Simulation summary

Compound & Case & Functional & Remark & ²H QCC (C_Q) [MHz] & EFG asymmetry parameter η \\
\hline
amorphous Ga2O3 & H atom (of a hydroxyl; nearest O at 1.021 and 1.52 Å; its O has Ga at 1.85 Å (which has 4 O), Ga at 1.93 Å (5 O)) at interstitial H (charge +1; as a hydroxyl; nearest metals Ga at 2.3 Å, Ga at 2.3 Å, Ga at 2.5 Å, Ga at 2.5 Å and Ga at 3.1 Å) & r2SCAN meta-GGA & such values missed their lab check, which had only other elements; a learned potential made the glass & 0.142 & 0.11 \\
amorphous InGaZnO_x (In/Ga/Zn molar ratio 3/2/1) & H atom (of a hydroxyl; nearest O at 0.975 and 1.93 Å; its O has Ga at 1.97 Å (which has 5 O), In at 2.22 Å (6 O), In at 2.47 Å (6 O)) at interstitial H (charge +1; as a hydroxyl; nearest metals Ga at 2.4 Å, In at 2.6 Å, Ga at 2.7 Å, Ga at 2.7 Å and In at 3.2 Å) & HSE06 on r2SCAN geometries & such values missed their lab check, which had only other elements; a learned potential made the glass & 0.267 & 0.09 \\
amorphous In-Ga oxide (In:Ga = 2:1) & H atom (neighbours Ga at 1.74 Å (which has 3 O), In at 2.08 Å (5 O), In at 2.34 Å (5 O); nearest O at 2.61 and 2.75 Å) at an O vacancy holding two H (charge +2; as one H on metal and a hydroxyl; the missing O was bonded to 2 In and 1 Ga; nearest metals Ga at 1.9 Å, In at 2.2 Å, In at 2.2 Å, In at 3.4 Å and In at 3.7 Å) & r2SCAN meta-GGA & such values missed their lab check, which had only other elements; a learned potential made the glass & 0.045 & 0.48 \\
amorphous Ga-Zn oxide (Ga:Zn = 1:5) & H atom (neighbours Zn at 1.66 Å (which has 3 O), Zn at 1.67 Å (3 O); nearest O at 2.71 and 2.74 Å) at an O vacancy holding one H (charge +1; as H on metal; the missing O was bonded to 4 Zn; nearest metals Zn at 1.9 Å, Zn at 2.0 Å, Zn at 2.0 Å, Zn at 2.4 Å and Zn at 3.1 Å) & HSE06 on r2SCAN geometries & such values missed their lab check, which had only other elements; a learned potential made the glass & 0.059 & 0.56 \\